Computed values

HfAs (Cmcm), (010) surface, 9.7 Å film
functional: r²SCAN+SOC
average DOS within approximately ±0.2 eV of the Fermi level: 0.562 states/eV per atom

(110)-oriented Co4AgAl5 surface (P4/mmm, no. 123), 4.0 Å thick layer
functional: r2SCAN
average DOS within approximately ±0.2 eV of the Fermi level: 0.968 states/eV per atom

(100)-oriented PdGeBi surface (C2/m, no. 12), 13.1 Å thick layer
functional: PBEsol
average DOS within approximately ±0.2 eV of the Fermi level: 0.406 states/eV per atom

TiTa2Se4 (C2/m, no. 12)
functional: BEEF-vdW
average DOS within approximately ±0.2 eV of the Fermi level: 0.518 states/eV per atom
spin polarisation near the Fermi level: 36.03 %
maximum spin magnetic moment on a single atom: 0.999 Bohr magnetons

Fe2PtNi (I-4m2), (100) surface, 7.3 Å film
functional: PBEsol
average DOS within approximately ±0.2 eV of the Fermi level: 0.979 states/eV per atom
spin polarisation near the Fermi level: -58.79 %
maximum spin magnetic moment on a single atom: 3.028 Bohr magnetons

(110)-oriented TiPdNiSn surface (F-43m, no. 216), 11.0 Å thick layer
functional: r2SCAN
average DOS within approximately ±0.2 eV of the Fermi level: 0.840 states/eV per atom

CrCo3, (0001) slab, approximately 8 Å thick
functional: PBEsol
remark: doubtful
average DOS within approximately ±0.2 eV of the Fermi level: 1.009 states/eV per atom
spin polarisation near the Fermi level: -74.28 %
maximum spin magnetic moment on a single atom: 1.917 Bohr magnetons

(311)-oriented platinum surface (Fm-3m, no. 225), 4.7 Å thick layer
functional: r²SCAN+SOC
average DOS within approximately ±0.2 eV of the Fermi level: 1.317 states/eV per atom

(110)-oriented Y3AgZn2 surface (P4/mmm, no. 123), 5.0 Å thick layer
functional: r2SCAN
average DOS within approximately ±0.2 eV of the Fermi level: 1.237 states/eV per atom

(101)-oriented Ca5Mg4Y surface (P4/mmm, no. 123), 15.2 Å thick layer
functional: optB88-vdW
average DOS within approximately ±0.2 eV of the Fermi level: 1.171 states/eV per atom

MoPt4 (I4/m), (100) surface, 6.2 Å film
functional: GAM
average DOS within approximately ±0.2 eV of the Fermi level: 1.161 states/eV per atom

(100)-oriented Ti2Pt3Zn surface (C2/m, no. 12), 4.1 Å thick layer
functional: LDA
average DOS within approximately ±0.2 eV of the Fermi level: 0.869 states/eV per atom
maximum spin magnetic moment on a single atom: 0.001 Bohr magnetons